formula  case  theory  remark  intensity-weighted mean harmonic frequency [cm-1]  harmonic band position after H → D exchange [cm-1]
clean Si(111)-2×2 with adatoms  band of the bend of SiH bonded to four Si (2 modes per cell) at the reacting site after the step Si2H6(g) → Si2H5* + H* (at an adatom and the nearest rest atom (bare Si and bare Si)), 1.5 nm² cell  r2SCAN+rVV10  the product may have lower forms  575  422